Au3Bi5Sb(10-10) surface [P31m], 5.9 Å thick film / HSE06 / calculated E_g: 0.00 eV
GeRuSm(100) surface [P4/nmm], 6.4 Å thick film / PBEsol+DMFT (remark: 4f levels left out) / calculated E_g: 0.00 eV